monoclinic Y<sub>2</sub>H<sub>2</sub>O<sub>2</sub>SeS (#6) | SevenNet-0 (machine-learned potential) | E<sub>f</sub>: -1.99 eV per atom